Relaxed structures from a DFT study of S on Si's site next to Zn on Si's site in Si (Fd-3m)

They can include metastable forms, forms that only their symmetry keeps from distorting, and reference structures, such as a clean host or a free molecule. Many lattices were held, and may come from another functional. Learned potentials proposed many of the starting structures, and made any amorphous part.

A supercell with the defect (1 S, 214 Si and 1 Zn atoms, charge +1, net moment 1 μB), relaxed in HSE06:
216
Lattice="16.3327 0 0 0 0 16.3327 0 -16.3327 0" pbc="T T T"
Si 0.684 -15.651 0.687
Si 6.121 -15.653 0.673
Si 11.567 -15.652 0.687
Si 3.405 -12.931 0.675
Si 8.846 -12.93 0.682
Si 14.29 -12.931 0.687
Si 0.68 -10.209 0.676
Si 6.125 -10.207 0.68
Si 11.569 -10.206 0.683
Si 3.403 -7.484 0.68
Si 8.847 -7.484 0.682
Si 14.292 -7.479 0.679
Si 0.681 -4.764 0.683
Si 6.124 -4.762 0.68
Si 11.568 -4.765 0.684
Si 3.403 -2.042 0.681
Si 8.85 -2.04 0.676
Si 14.29 -2.044 0.688
Si 4.767 -14.292 2.037
Si 10.208 -14.291 2.045
Si 15.652 -14.292 2.046
Si 2.045 -11.563 2.031
Si 7.487 -11.569 2.041
Si 12.93 -11.57 2.045
Si 15.652 -8.85 2.037
Si 4.766 -8.844 2.039
Si 10.208 -8.847 2.043
Si 2.044 -6.124 2.042
Si 7.485 -6.124 2.041
Si 12.933 -6.123 2.045
Si 4.765 -3.402 2.042
Si 10.209 -3.402 2.043
Si 15.657 -3.402 2.045
Si 2.045 -0.681 2.045
Si 7.492 -0.679 2.035
Si 12.932 -0.68 2.047
Si 8.855 -15.653 3.407
Si 14.298 -15.659 3.41
Si 3.408 -15.649 3.4
Si 0.684 -12.915 3.387
Si 6.129 -12.931 3.4
Si 11.571 -12.931 3.406
Si 3.408 -10.208 3.396
Si 8.848 -10.208 3.403
Si 14.293 -10.212 3.406
Si 0.685 -7.492 3.396
Si 6.126 -7.485 3.402
Si 11.572 -7.485 3.405
Si 3.402 -4.759 3.407
Si 8.847 -4.763 3.404
Si 14.298 -4.762 3.409
Si 0.686 -2.044 3.407
Si 6.133 -2.039 3.393
Si 11.574 -2.04 3.408
Si 2.048 -14.263 4.738
Si 7.491 -14.292 4.761
Si 12.936 -14.296 4.766
Si 4.772 -11.564 4.757
Si 10.21 -11.57 4.763
Si 15.657 -11.58 4.771
Si 2.046 -8.851 4.757
Si 7.489 -8.844 4.761
Si 12.932 -8.85 4.764
Si 4.764 -6.125 4.762
Si 10.209 -6.124 4.764
Si 15.658 -6.135 4.758
Si 2.048 -3.396 4.774
Si 7.485 -3.402 4.762
Si 12.937 -3.403 4.771
Si 4.774 -0.683 4.752
Si 10.22 -0.683 4.776
Si 15.67 -0.679 4.774
Si 0.721 -15.631 6.095
Si 6.127 -15.649 6.119
Si 11.59 -15.65 6.143
Si 3.412 -12.922 6.116
Si 8.851 -12.931 6.122
Si 14.288 -12.945 6.14
Si 0.683 -10.207 6.122
Si 6.133 -10.208 6.12
Si 11.568 -10.207 6.124
Si 3.408 -7.494 6.119
Si 8.847 -7.484 6.125
Si 14.293 -7.486 6.125
Si 0.686 -4.772 6.123
Si 6.121 -4.761 6.126
Si 11.573 -4.765 6.128
Si 14.326 -2.057 6.138
Si 3.404 -2.012 6.122
Si 8.847 -2.041 6.125
Si 4.788 -14.264 7.479
Si 10.209 -14.295 7.487
Si 15.696 -14.304 7.489
Si 2.051 -11.564 7.476
Si 7.498 -11.564 7.483
Si 12.933 -11.567 7.486
Si 4.771 -8.853 7.481
Si 10.203 -8.851 7.485
Si 15.652 -8.851 7.483
Si 12.909 -6.151 7.486
Si 2.047 -6.138 7.48
Si 7.485 -6.124 7.484
Si 15.627 -3.478 7.491
Si 4.751 -3.395 7.479
Si 10.204 -3.408 7.482
Si 7.481 -0.682 7.482
Si 12.952 -0.715 7.502
Si 2.061 -0.63 7.463
Si 8.84 -15.653 8.844
Si 3.431 -15.633 8.806
Si 0.682 -12.909 8.844
Si 6.139 -12.916 8.843
Si 11.565 -12.925 8.839
Si 3.406 -10.208 8.845
Si 8.851 -10.209 8.846
Si 14.289 -10.204 8.847
Si 0.683 -7.491 8.844
Si 6.131 -7.493 8.843
Si 3.403 -4.773 8.843
Si 8.845 -4.764 8.847
Si 14.281 -4.805 8.839
Zn 0.744 -2.047 8.782
Si 6.12 -2.044 8.842
Si 11.554 -2.042 8.848
Si 14.259 -15.607 8.859
Si 11.557 -7.499 8.851
Si 2.037 -14.305 10.163
Si 7.48 -14.292 10.206
Si 12.912 -14.268 10.243
Si 4.756 -11.579 10.204
Si 10.206 -11.571 10.213
Si 15.652 -11.559 10.209
Si 2.043 -8.851 10.207
Si 7.49 -8.85 10.208
Si 12.923 -8.852 10.211
Si 4.77 -6.135 10.203
Si 10.216 -6.115 10.206
Si 15.646 -6.147 10.214
Si 2.033 -3.478 10.233
Si 7.482 -3.402 10.204
Si 12.943 -3.397 10.174
Si 4.752 -0.68 10.191
Si 10.197 -0.681 10.209
S 15.559 -0.592 10.3
Si 3.388 -2.058 11.534
Si 6.117 -15.659 11.561
Si 0.668 -15.607 11.602
Si 11.546 -15.647 11.573
Si 3.386 -12.946 11.571
Si 8.839 -12.931 11.569
Si 14.284 -12.903 11.576
Si 0.681 -10.204 11.572
Si 6.12 -10.212 11.567
Si 11.562 -10.206 11.572
Si 3.403 -7.487 11.566
Si 8.849 -7.478 11.568
Si 14.286 -7.498 11.574
Si 0.689 -4.806 11.581
Si 6.12 -4.762 11.563
Si 11.583 -4.749 11.576
Si 8.84 -2.044 11.57
Si 14.254 -2.032 11.606
Si 4.761 -14.296 12.922
Si 10.196 -14.284 12.939
Si 15.617 -14.269 12.949
Si 2.04 -11.569 12.928
Si 7.481 -11.569 12.931
Si 12.918 -11.558 12.942
Si 15.648 -8.853 12.937
Si 4.764 -8.849 12.929
Si 10.204 -8.843 12.931
Si 7.483 -6.123 12.928
Si 12.931 -6.126 12.928
Si 4.756 -3.405 12.923
Si 10.204 -3.401 12.929
Si 15.686 -3.398 12.916
Si 2.025 -0.716 12.907
Si 7.479 -0.681 12.928
Si 12.91 -0.649 12.95
Si 2.042 -6.152 12.952
Si 3.384 -15.65 14.27
Si 8.84 -15.654 14.292
Si 14.286 -15.647 14.314
Si 0.687 -12.926 14.295
Si 6.122 -12.932 14.289
Si 11.564 -12.927 14.297
Si 3.402 -10.208 14.29
Si 8.845 -10.206 14.291
Si 14.288 -10.207 14.299
Si 0.677 -7.5 14.303
Si 6.123 -7.484 14.289
Si 11.568 -7.483 14.292
Si 3.4 -4.765 14.288
Si 8.844 -4.763 14.29
Si 14.284 -4.75 14.277
Si 0.679 -2.042 14.306
Si 6.119 -2.041 14.286
Si 11.564 -2.049 14.295
Si 2.039 -14.295 15.65
Si 4.765 -11.569 15.649
Si 15.655 -6.116 15.645
Si 4.751 -0.683 15.64
Si 7.483 -14.291 15.652
Si 12.921 -14.284 15.664
Si 10.205 -11.567 15.656
Si 15.646 -11.572 15.654
Si 2.042 -8.852 15.658
Si 7.484 -8.847 15.652
Si 12.928 -8.843 15.656
Si 4.764 -6.124 15.652
Si 10.207 -6.124 15.652
Si 2.046 -3.408 15.657
Si 7.483 -3.403 15.65
Si 12.931 -3.401 15.656
Si 10.208 -0.676 15.652
Si 15.651 -0.68 15.665
